Calculated properties

Crystal; Symmetry; Case; Functional; E_vac − E_VBM [eV]
yttrium(III) selenide (10-11); R-3c, No. 167; 8.8 Å thick film; r²SCAN; 6.70
AgBS2; -; thin (100)-oriented layer, around 13 Å in thickness, indices relative to the ordered structure's axes; PBEsol+D3(BJ); 5.71